DFT results

rev-vdW-DF2 run on reaction Ni(iPr-dad)2(g) + 2 SiH4(g) → NiSi2(s) + 4 CH3C(CH2)NH2(g) + 2 C2H4(g) + 2 H2(g), iPr-dad: 1,4-diisopropyl-1,4-diazabutadiene (remark: this method missed its lab check, putting depositions too far uphill) finished: electronic reaction energy ΔEr = 0.49 eV, Gibbs reaction energy at 200 °C, all gases at 1 bar each = -3.62 eV, Gibbs reaction energy at 300 °C, all gases at 1 bar each = -4.47 eV, Gibbs reaction energy at 400 °C, all gases at 1 bar each = -5.31 eV
rev-vdW-DF2 run on reaction Ru(cymene)(tmm)(g) + 38 O3(g) → Ru(s) + 14 CO2(g) + 38 O2(g) + 10 H2O(g), cymene: p-cymene, tmm: trimethylenemethane (remark: this method missed its lab check, putting depositions too far uphill) finished: electronic reaction energy ΔEr = -128.65 eV, Gibbs reaction energy at 200 °C, all gases at 1 bar each = -143.96 eV, Gibbs reaction energy at 300 °C, all gases at 1 bar each = -147.29 eV, Gibbs reaction energy at 400 °C, all gases at 1 bar each = -150.53 eV